Compound	Space group	Method	Result	experimental value
tetragonal Sn₄RuK₂	I4/mcm, #140	r²SCAN	crystal density 4.25 g/cm³; cohesive energy 3.22 eV/atom; N(E_F) 0.553 per eV per atom	-
trigonal Ir₃Ge₂	P3̄m1, #164	r²SCAN	crystal density 15.65 g/cm³; decomposition energy ΔE_d (compound minus competing phases) 94 meV/atom; cohesive energy 6.00 eV/atom; N(E_F) 0.22 per eV per atom	-
1T-TiTe₂	P3̄m1, #164	r²SCAN+rVV10	crystal density 6.14 g/cm³; decomposition energy ΔE_d (compound minus competing phases) -35 meV/atom; cohesive energy 4.14 eV/atom; N(E_F) 0.42 per eV per atom	density = 6.26 g/cm³ (CdI2 type, X-ray diffraction), cohesive energy = 3.84 eV per atom (heats of formation)
tetragonal Ta₂LaO₆	P4/mmm, #123	r²SCAN	crystal density 7.91 g/cm³; decomposition energy ΔE_d (compound minus competing phases) 39 meV/atom; cohesive energy 7.35 eV/atom; N(E_F) 0.36 per eV per atom	-
tetragonal Na₂N	I4/mmm, #139	rev-vdW-DF2	crystal density 1.43 g/cm³; decomposition energy ΔE_d (compound minus competing phases) 57 meV/atom; N(E_F) 0.49 per eV per atom	-
rhombohedral Ga₂MgSe₄	R3̄m, #166	r²SCAN+rVV10	crystal density 4.74 g/cm³; decomposition energy ΔE_d (compound minus competing phases) 11 meV/atom; cohesive energy 3.58 eV/atom	-
pyrochlore Lu2V2O7	Fd-3m	r²SCAN+U	crystal density 7.71 g/cm³; decomposition energy ΔE_d (compound minus competing phases) 35 meV/atom	-
zinc blende AgI	-	r²SCAN+rVV10	crystal density 5.63 g/cm³; decomposition energy ΔE_d (compound minus competing phases) 22 meV/atom; cohesive energy 2.56 eV/atom	density = 5.67 g/cm³ (sphalerite); AgI (phase not stated): cohesive energy = 108.3 kcal/mol
monoclinic RuO₄	C2/c, #15	optB86b-vdW	crystal density 3.55 g/cm³; decomposition energy ΔE_d (compound minus competing phases) 16 meV/atom	density = 3.29 g/cm³ (monoclinic, 298 K)
hexagonal KB₄N₄	P6̄m2, #187	r²SCAN+rVV10	crystal density 1.43 g/cm³; decomposition energy ΔE_d (compound minus competing phases) 54 meV/atom; cohesive energy 6.23 eV/atom; N(E_F) 0.10 per eV per atom	-
monoclinic Ni₆La₆P₁₆S	Cm, #8	r²SCAN	crystal density 5.37 g/cm³; decomposition energy ΔE_d (compound minus competing phases) 52 meV/atom; cohesive energy 4.79 eV/atom; N(E_F) 0.13 per eV per atom	-
ZrNb10N	P4/nmm	r²SCAN	crystal density 8.35 g/cm³; decomposition energy ΔE_d (compound minus competing phases) 13 meV/atom; cohesive energy 6.55 eV/atom; N(E_F) 1.08 per eV per atom	-
cinnabar HgTe	P3121	r²SCAN+rVV10	crystal density 8.84 g/cm³; decomposition energy ΔE_d (compound minus competing phases) 9 meV/atom; cohesive energy 1.78 eV/atom	HgTe (F-43m): density = 8.079 g/cm³ (single crystal, 290 K), cohesive energy = 295 kJ/mol (heats of formation)
rhombohedral Ti₂ScB₄C	R3̄m, #166	r²SCAN	crystal density 4.29 g/cm³; decomposition energy ΔE_d (compound minus competing phases) 1 meV/atom; cohesive energy 6.72 eV/atom; N(E_F) 0.21 per eV per atom	-
orthorhombic ordered Na₀.₅Li₀.₅C₆	Immm, #71	r²SCAN	crystal density 2.19 g/cm³; decomposition energy ΔE_d (compound minus competing phases) 20 meV/atom; cohesive energy 6.71 eV/atom; N(E_F) 0.18 per eV per atom	-
trigonal B₂₂P₃Se₄	P3̄m1, #164	r²SCAN	crystal density 3.33 g/cm³; decomposition energy ΔE_d (compound minus competing phases) 48 meV/atom; cohesive energy 5.65 eV/atom	-